{"compound": "Si", "space_group": "Fd-3m, no. 227", "system": "substitutional C on the Si site at the 90° Shockley partial dislocation, Burgers vector 1/6⟨112⟩, line along ⟨110⟩, glide plane (111), core structure: glide set, with the double-period reconstruction, one defect per 15.4 Å of line", "method": "HSE06 on r²SCAN geometries", "remark": "the same calculation in r2SCAN missed its lab check", "binding energy to the dislocation (positive if they attract, charge 0) [eV]": 0.93}
{"compound": "SiC", "space_group": "P63mc, no. 186", "system": "Ga substituting for Si at the C-core basal-plane 90° Shockley partial, 4H polytype, Burgers vector 1/3⟨1-100⟩, line along ⟨11-20⟩, glide plane (0001), core structure: glide set, with the double-period reconstruction, one defect per 12.3 Å of line", "method": "dielectric-dependent r²SCAN hybrid on r²SCAN geometries", "remark": "the same calculation in r2SCAN missed its lab check in Si", "binding energy to the dislocation (positive if they attract, charge -1) [eV]": 0.52}
{"compound": "GaAs", "space_group": "F-43m, no. 216", "system": "Ga vacancy at the Ga-core 30° Shockley partial, Burgers vector 1/6⟨112⟩, line along ⟨110⟩, glide plane (111), core structure: glide set, with its core atoms paired along the line, one defect per 16.0 Å of line", "method": "r2SCAN", "remark": "this method missed its lab check in Si", "binding energy to the dislocation (positive if they attract, charge 0) [eV]": 1.95}